Computed values

LiIO3 (space group P3), Si substituting for I, 1 in 6 by DFT (r2SCAN) => lattice constant a 5.368 Å, lattice parameter c 5.121 Å, average bond length at the dopant site (3 nearest neighbors) 1.571 Å, change in average atomic volume -2.904 %
IrCu (space group P-6m2), (11-20) surface, 6.6 Å film by PET-OMAD-S (machine-learned potential) => specific surface energy 2.51 J/m2